crystal	system	theory	mean Bader charge on Be atoms [e]	mean Bader charge on Hf atoms [e]	mean Bader charge on O atoms [e]
Be:HfO2 in the antipolar Pbca phase, 3.12 cation% Be, with compensating V_O on 1.56% of O sites	epitaxially strained to the (001) plane of the polar phase at -2% biaxial strain, in its own lowest-energy orientation, single Hf31BeO63 SQS	r2SCAN+rVV10	1.76	2.73	-1.37